Simulation summary

r2SCAN+rVV10 predicts that KNa2BiCl6 (space group R3) has an energy above the convex hull of 23 meV atom⁻¹, a cohesive energy of the solid of 3.18 eV atom⁻¹, a density of 3.01 g cm⁻³ and a heat of formation with spin-orbit effects included of -1.771 eV atom⁻¹.
r2SCAN+rVV10 predicts that BaAu2AsSe4 (space group I222) has an ε″ (interband, 0.5 eV) of 0.17, an ε″ (interband, 0.75 eV) of 0.78, an ε″ (interband, 1 eV) of 1.7, an ε″ (interband, 1.25 eV) of 5.3, an ε″ (interband, 1.5 eV) of 5.6 and an ε″ (interband, 2 eV) of 8.5.
DFT-r2SCAN gives Zr6Pb2O (space group P4/mnc, tetragonal) a resistivity–mean free path product along the worst axis of 30.4 ×10⁻¹⁶ Ω m².
DFT-r2SCAN gives Sc6GaSb2 (space group P-62m) a ⟨q_Bader⟩(Sc) of 1.25 e, a ⟨q_Bader⟩(Ga) of -2.90 e and a ⟨q_Bader⟩(Sb) of -2.30 e.
DFT-r2SCAN predicts that Sc4Ir3Pt (space group P4/mmm, tetragonal) has a perceptual lightness L* of 77, a CIELAB a* (+ red, − green) of 4, a b* coordinate in CIELAB colour space of 24 and a colour coordinate C* (CIELAB) of 25.
DFT-r2SCAN gives In3AlF6 (space group Fmmm) an electron DOS mass mde of 1.7 mₑ, an effective density of states in the conduction band at 300 K of 5.8e+19 cm⁻³, an energy offset of the second conduction band from the first of 1.78 eV, a mh* of 0.71 mₑ, a hole DOS effective mass of 1.4 mₑ and a valence band effective density of states Nv at 300 K of 4.1e+19 cm⁻³.
r2SCAN+rVV10 gives Cs2MoSe4 (space group Pnma, orthorhombic) an energy offset between the first and second valence bands of 0.00 eV.
DFT-r2SCAN gives LaPdSnGe (space group Cmcm, orthorhombic) a N_5d(EF) of La in states/(eV·La atom) of 0.47, a N_4f(EF) of La in states/(eV·La atom) of 0.095, a N_4d(EF) of Pd in states/(eV·Pd atom) of 0.22, a N_5s(EF) of Sn in states/(eV·Sn atom) of 0.030, a N_5p(EF) of Sn in states/(eV·Sn atom) of 0.27 and a N_4s(EF) of Ge in states/(eV·Ge atom) of 0.052.
DFT-r2SCAN gives Pt5GaSi (space group P4/mmm, tetragonal) a real part of the dielectric function at 633 nm of -3.0 and an ε″(633 nm) of 29.
DFT-r2SCAN gives Ca2ScRh4Sb3 (space group P-4m2, tetragonal) a ⟨q_Bader⟩(Ca) of 1.42 e, a ⟨q_Bader⟩(Sc) of 1.50 e, a ⟨q_Bader⟩(Rh) of -0.97 e and a ⟨q_Bader⟩(Sb) of -0.16 e.
DFT-r2SCAN predicts that ScTi2Zn9 (space group R-3m, rhombohedral) has a bulk modulus B0 of 107 GPa.
DFT-r2SCAN predicts that TaNi2Pt (space group Cmcm, orthorhombic) has a perceptual lightness L* of 80, a CIELAB a* (+ red, − green) of 1, a b* coordinate in CIELAB colour space of -3 and a colour coordinate C* (CIELAB) of 3.
r2SCAN+rVV10 gives TlIn2PuI6 (space group R3, rhombohedral) an electron effective mass m* of 30.00 mₑ.
r2SCAN+rVV10 predicts that CsHgNpTe3 (space group Cmcm) has an electron DOS mass mde of 0.24 mₑ, an effective density of states in the conduction band at 300 K of 3e+18 cm⁻³, a CB1–CB2 separation within the CBM spin channel of 0.54 eV, an energy separation to the opposite-spin conduction band minimum of 0.06 eV, a mh* of 0.58 mₑ and a hole DOS effective mass of 0.74 mₑ.
r2SCAN+U gives Ba2CuZnCr2F14 (space group C2/c, monoclinic) a computed minimum direct energy gap of 1.54 eV.
DFT-r2SCAN gives LiPbPO4 (space group Pna21) a first-neighbor distance r(P–O) of 1.53 Å, a first-neighbor distance r(Li–O) of 1.91 Å and a first-neighbor distance r(Pb–O) of 2.36 Å.
r2SCAN+rVV10 predicts that C8H10N4OS2 (space group P2_1, monoclinic) has an energy above the convex hull of 255 meV atom⁻¹, a cohesive energy of the solid of 4.59 eV atom⁻¹ and a density of 1.59 g cm⁻³.
DFT-r2SCAN gives LaNi4Zn (space group Cmmm) a heat of formation of -0.3 eV atom⁻¹.
r2SCAN + spin-orbit coupling predicts that CsSbH2Br8 (space group P-1) has a r2SCAN band gap with spin-orbit coupling of 1.29 eV.
DFT-HSE06 predicts that Na2LiTiCl6 (space group P1, triclinic) has a computed energy band gap of 2.8 eV.
DFT-r2SCAN gives Ca2Ni4SbAs3 (space group P-4m2, tetragonal) an absolute value of the nuclear quadrupole coupling constant of antimony of 284 MHz and a highest-frequency Sb NQR line of 85.3 MHz.
DFT-r2SCAN predicts that Mg2Ni3Sn (space group R-3m, rhombohedral) has a real part of the dielectric function at 633 nm of -7.1 and an ε″(633 nm) of 14.
r2SCAN+rVV10 predicts that the 119Sn Mössbauer spectrum of Pb3SnBr6Cl2 (space group C2/m) has a Sn Mössbauer isomer shift with respect to CaSnO3 or SnO2 of 4.24 mm/s, a QS(Sn) of -0.11 mm/s, a Vzz at the Sn nucleus of 1.29 ×10²¹ V/m² and an electric field gradient asymmetry η at the tin nucleus of 0.49.
DFT-r2SCAN gives Ca2ZnOsO6 (space group P2_1/c, monoclinic) a DOS(EF) of 0.30 per eV per atom.